Task: estimate the DFT-r2SCAN result for Ti$_5$Ge$_2$N$_8$ (R-3m, #166).
Answer: K$_0$ 128 GPa

Q: What does DFT-HSE06 give for ZnCdSb$_4$ (P2$_1$/c, #14)?
A: The theoretical E$_g$ is 0.94 eV.